MoZn$_{4}$In$_{7}$Sn$_{4}$Sb$_{15}$Br (01$\bar{1}$) surface (P1)
functional: r2SCAN+rVV10
surface formation energy: 0.60 J m-2

La$_{4}$AgCu$_{3}$O$_{4}$Se$_{4}$ (113) surface (P$\bar{4}$2m)
functional: r2SCAN
surface formation energy: 0.72 J m-2